ordered Mg₀.₂₅Cd₀.₁₂₅Zn₀.₆₂₅O (space group No. 156), neutral Zn vacancy (V(Zn)) (site 1 of 5), 64-atom cell by PBEsol (remark: doubtful: the moment doesn't fit the electron count, so bands are partly filled on this k-mesh) → net spin moment of the cell 1 μB, largest spin moment on one atom 0.332 μB
HfZrAu10Ag4 (space group Cmmm) by PBEsol → volume 17 Å³ per atom
Hf₃VN₄ (space group No. 221) by r²SCAN+D3(BJ) (remark: not the ground state) → magnetic moment 0.3 μB per atom
IrCo2Pt (space group R-3m), (11-20) surface, 4.0 Å film by HSE06 (remark: doubtful: it includes the strain energy of another functional's geometry) → surface energy 2.1 J/m²
ZnAlGaSiAs₄ (space group No. 82) by rVV10 → bulk modulus 63 GPa
ordered Si₀.₂₅Ge₀.₇₅S₂ (space group No. 1) by rVV10 → bulk modulus 19 GPa
V8Mo (space group I4/mmm) by r2SCAN → volume 13 Å³ per atom
Mg₆PtAg₂(101̄0) slab (space group No. 164), 16.2 Å film by r2SCAN (remark: doubtful: the cells may differ in a second way, such as a distortion that only some of them made, so their differences needn't come from the stated change) → distance between the film's outermost nuclei 14.82 Å
In₂SSe₂ (space group No. 12), sheet, 1 layer by LDA (remark: doubtful: it includes the strain energy of another functional's geometry) → formation energy -0.5 eV per atom
SrGe2Sb2 (space group C2/m) by r2SCAN → volume 29 Å³ per atom
Mg2YPd5 (space group I4/mmm), In substituting for Mg, 1 in 8 by optB88-vdW → density of states within about 0.4 eV of the Fermi level 0.341 states/eV per atom
ordered CuSi₀.₅Ge₀.₅O₃ (space group No. 25) by MACE-MPA-0 (machine-learned potential) (remark: doubtful: it includes the strain energy of another functional's geometry) → formation energy -1.6 eV per atom
Ga3Al2P2Sb3 (space group Cm), (010) surface, 6.2 Å film by PBEsol+D3(BJ) → calculated smallest direct gap 0.425 eV
In₃AsS₂ (space group No. 71), neutral As vacancy (V(As)), 30-atom cell by HISS → density of states within about 0.4 eV of the Fermi level 0.194 states/eV per atom
KTaN₂ (space group No. 122), O substituting for N (O(N)), 1 in 16 by r2SCAN → substitution energy -1.1 eV
Zr₃Fe₂Ir (space group No. 123), Ag substituting for Ir (Ag(Ir)), 1 in 4 by PBEsol → density of states within about 0.4 eV of the Fermi level 0.722 states/eV per atom, spin polarisation near the Fermi level 22.42 %, net spin moment of the cell 3.385 μB, largest spin moment on one atom 0.848 μB
Ba₂In₆Sn(101̄0) slab (space group No. 164), 11.7 Å film by HSE06 (remark: doubtful: it includes the strain energy of another functional's geometry) → surface energy 0.4 J/m²
Zr₄AuIn₃(110) slab (space group No. 123), 11.0 Å film by vdW-DF3-opt1 (remark: doubtful: it includes the strain energy of another functional's geometry) → surface energy 1.5 J/m²
La₂Rh₄ZnGe₃ (space group No. 21), Si substituting for Ge (Si(Ge)) (4-fold site), 1 in 9 by r²SCAN+SOC (remark: doubtful: it includes the strain energy of another functional's geometry) → substitution energy -0.3 eV
CaAg2Ga2 (space group P4/nmm), neutral N interstitial, 30-atom cell, from the pure elements by LDA (remark: doubtful: it includes the strain energy of another functional's geometry) → formation energy -0.1 eV
Ag₂ZnSiO₄(100) slab (space group No. 82), 12.4 Å film by HSE06 → electron affinity 5.1 eV
RbGaP (space group No. 12) by PBEsol (remark: without LO-TO splitting) → highest zone-center phonon 285 cm⁻¹
MgLu₂TiO₆ (space group No. 14), neutral Ti vacancy (V(Ti)), 40-atom cell, from the pure elements by PBEsol → formation energy 15.3 eV
Ni₄Pt₄Cu (space group No. 139) by SevenNet-l3i5 (machine-learned potential) → elastic constant C44 75.70 GPa, highest zone-centre vibration of the computed cell 224.1 cm⁻¹, energy of mixing from Ni8Cu and Pt8Cu in the I4/mmm structure -58.21 meV/atom, Poisson's ratio (Hill average) 0.378, longitudinal speed of sound in a polycrystal 4.246 km/s, transverse speed of sound in a polycrystal 1.882 km/s